Computed values

Calculations on BaPt3Al2 [P6/mmm] with DFT (r2SCAN) yield a zz component of the Pt electric-field-gradient tensor in its principal axis system of -8.15 ×10²¹ V/m² and an EFG asymmetry parameter η at the Pt site of 0.74.
Calculations on La4RhIrTe2 [P2/m] with r²SCAN+rVV10 yield a zz component of the Ir electric-field-gradient tensor in its principal axis system of -10.2 ×10²¹ V/m², an EFG asymmetry parameter η at the Ir site of 0.30, a modulus of the iridium nuclear quadrupole coupling e²Qq/h of 200 MHz and a highest zero-field quadrupole resonance frequency of the Ir nuclei of 102 MHz.
Calculations on AcAu2In2 [I4/mmm] with DFT (r2SCAN) yield a zz component of the Au electric-field-gradient tensor in its principal axis system of -12.2 ×10²¹ V/m², an EFG asymmetry parameter η at the Au site of 0.00, a modulus of the gold nuclear quadrupole coupling e²Qq/h of 162 MHz and a highest zero-field quadrupole resonance frequency of the Au nuclei of 81.0 MHz.
Calculations on Y3Mg3Ir2Pt [P-62m, no. 189] with DFT (r2SCAN) yield a zz component of the Ir electric-field-gradient tensor in its principal axis system of 16.1 ×10²¹ V/m², an EFG asymmetry parameter η at the Ir site of 0.00, a modulus of the iridium nuclear quadrupole coupling e²Qq/h of 317 MHz, a highest zero-field quadrupole resonance frequency of the Ir nuclei of 158 MHz, a zz component of the Pt electric-field-gradient tensor in its principal axis system of 6.87 ×10²¹ V/m² and an EFG asymmetry parameter η at the Pt site of 0.00.
Calculations on YIrPdGe2 [I-4m2, no. 119] with DFT (r2SCAN) yield a zz component of the Ir electric-field-gradient tensor in its principal axis system of -10.1 ×10²¹ V/m², an EFG asymmetry parameter η at the Ir site of 0.00, a modulus of the iridium nuclear quadrupole coupling e²Qq/h of 199 MHz and a highest zero-field quadrupole resonance frequency of the Ir nuclei of 99.5 MHz.
With r²SCAN+rVV10, we obtain for La6IrSb2 [P-62m, no. 189] a zz component of the Ir electric-field-gradient tensor in its principal axis system of 23.0 ×10²¹ V/m², an EFG asymmetry parameter η at the Ir site of 0.33, a modulus of the iridium nuclear quadrupole coupling e²Qq/h of 454 MHz, a highest zero-field quadrupole resonance frequency of the Ir nuclei of 231 MHz, a zz component of the Sb electric-field-gradient tensor in its principal axis system of 1.45 ×10²¹ V/m² and an EFG asymmetry parameter η at the Sb site of 0.56.
With DFT (r2SCAN), we obtain for RuIr2 [I4/mmm, no. 139] a zz component of the Ir electric-field-gradient tensor in its principal axis system of 1.95 ×10²¹ V/m² and an EFG asymmetry parameter η at the Ir site of 0.00.
Calculations on CaPdAuGa2 [I-4m2, no. 119] with DFT (r2SCAN) yield a zz component of the Au electric-field-gradient tensor in its principal axis system of 7.97 ×10²¹ V/m², an EFG asymmetry parameter η at the Au site of 0.00, a modulus of the gold nuclear quadrupole coupling e²Qq/h of 105 MHz and a highest zero-field quadrupole resonance frequency of the Au nuclei of 52.7 MHz.
With DFT (r2SCAN), we obtain for YTi2Pt2 [I4/mmm, no. 139] a zz component of the Pt electric-field-gradient tensor in its principal axis system of -12.5 ×10²¹ V/m² and an EFG asymmetry parameter η at the Pt site of 0.00.
Calculations on AuSn2As [R-3m, no. 166] with DFT (r2SCAN) yield a zz component of the Au electric-field-gradient tensor in its principal axis system of -8.20 ×10²¹ V/m², an EFG asymmetry parameter η at the Au site of 0.00, a modulus of the gold nuclear quadrupole coupling e²Qq/h of 108 MHz and a highest zero-field quadrupole resonance frequency of the Au nuclei of 54.2 MHz.
Calculations on Ti2AuC [R-3m, no. 166] with DFT (r2SCAN) yield a zz component of the Au electric-field-gradient tensor in its principal axis system of -29.0 ×10²¹ V/m² and an EFG asymmetry parameter η at the Au site of 0.00.
Calculations on YIr4In [F-43m, no. 216] with DFT (r2SCAN) yield a zz component of the Ir electric-field-gradient tensor in its principal axis system of -19.3 ×10²¹ V/m², an EFG asymmetry parameter η at the Ir site of 0.00, a modulus of the iridium nuclear quadrupole coupling e²Qq/h of 382 MHz and a highest zero-field quadrupole resonance frequency of the Ir nuclei of 191 MHz.
With DFT (r2SCAN), we obtain for Pt2NbAl [P4/mmm] a zz component of the Pt electric-field-gradient tensor in its principal axis system of 2.44 ×10²¹ V/m², an EFG asymmetry parameter η at the Pt site of 0.00, a zz component of the Nb electric-field-gradient tensor in its principal axis system of -0.24 ×10²¹ V/m², a modulus of the niobium nuclear quadrupole coupling e²Qq/h of 1.88 MHz and a highest zero-field quadrupole resonance frequency of the Nb nuclei of 0.314 MHz.
Calculations on Y2IrSi2 [C2/m, no. 12] with DFT (r2SCAN) yield a zz component of the Ir electric-field-gradient tensor in its principal axis system of 13.3 ×10²¹ V/m², an EFG asymmetry parameter η at the Ir site of 0.82, a modulus of the iridium nuclear quadrupole coupling e²Qq/h of 263 MHz and a highest zero-field quadrupole resonance frequency of the Ir nuclei of 146 MHz.
With DFT (r2SCAN), we obtain for CrRuIr2 [P4/mmm, no. 123] a zz component of the Ir electric-field-gradient tensor in its principal axis system of -4.76 ×10²¹ V/m², an EFG asymmetry parameter η at the Ir site of 0.55, a modulus of the iridium nuclear quadrupole coupling e²Qq/h of 93.8 MHz and a highest zero-field quadrupole resonance frequency of the Ir nuclei of 49.2 MHz.
With DFT (r2SCAN), we obtain for AuSbO3 [C2/m, no. 12] a zz component of the Au electric-field-gradient tensor in its principal axis system of -22.8 ×10²¹ V/m², an EFG asymmetry parameter η at the Au site of 0.14, a modulus of the gold nuclear quadrupole coupling e²Qq/h of 302 MHz and a highest zero-field quadrupole resonance frequency of the Au nuclei of 151 MHz.
With DFT (r2SCAN), we obtain for GdAu2 [I4/mmm] a zz component of the Au electric-field-gradient tensor in its principal axis system of -9.45 ×10²¹ V/m² and an EFG asymmetry parameter η at the Au site of 0.08.
Calculations on Y3IrSn3 [C2/m, no. 12] with DFT (r2SCAN) yield a zz component of the Ir electric-field-gradient tensor in its principal axis system of 16.3 ×10²¹ V/m², an EFG asymmetry parameter η at the Ir site of 0.66, a modulus of the iridium nuclear quadrupole coupling e²Qq/h of 322 MHz and a highest zero-field quadrupole resonance frequency of the Ir nuclei of 172 MHz.
Calculations on IrI4 [C2/m, no. 12] with r²SCAN+rVV10 yield a zz component of the Ir electric-field-gradient tensor in its principal axis system of 4.24 ×10²¹ V/m², an EFG asymmetry parameter η at the Ir site of 0.53, a modulus of the iridium nuclear quadrupole coupling e²Qq/h of 83.7 MHz and a highest zero-field quadrupole resonance frequency of the Ir nuclei of 43.7 MHz.
Calculations on Ti2RuIr [P4/mmm] with DFT (r2SCAN) yield a zz component of the Ir electric-field-gradient tensor in its principal axis system of 8.97 ×10²¹ V/m², an EFG asymmetry parameter η at the Ir site of 0.00, a modulus of the iridium nuclear quadrupole coupling e²Qq/h of 177 MHz and a highest zero-field quadrupole resonance frequency of the Ir nuclei of 88.5 MHz.
With DFT (r2SCAN), we obtain for FeNi4Ir [Cmmm, no. 65] a zz component of the Ir electric-field-gradient tensor in its principal axis system of -2.91 ×10²¹ V/m², an EFG asymmetry parameter η at the Ir site of 0.87, a modulus of the iridium nuclear quadrupole coupling e²Qq/h of 57.5 MHz and a highest zero-field quadrupole resonance frequency of the Ir nuclei of 32.2 MHz.
With DFT (r2SCAN), we obtain for LiPdIrF6 [P-31c, no. 163] a zz component of the Ir electric-field-gradient tensor in its principal axis system of -5.06 ×10²¹ V/m² and an EFG asymmetry parameter η at the Ir site of 0.00.
With DFT (r2SCAN), we obtain for ScRuIrIn [Pmmm, no. 47] a zz component of the Ir electric-field-gradient tensor in its principal axis system of -13.9 ×10²¹ V/m², an EFG asymmetry parameter η at the Ir site of 0.94, a modulus of the iridium nuclear quadrupole coupling e²Qq/h of 275 MHz and a highest zero-field quadrupole resonance frequency of the Ir nuclei of 156 MHz.
With DFT (r2SCAN), we obtain for Rh2Ir2Cu [P-3m1] a zz component of the Ir electric-field-gradient tensor in its principal axis system of 3.00 ×10²¹ V/m², an EFG asymmetry parameter η at the Ir site of 0.00, a modulus of the iridium nuclear quadrupole coupling e²Qq/h of 59.2 MHz and a highest zero-field quadrupole resonance frequency of the Ir nuclei of 29.6 MHz.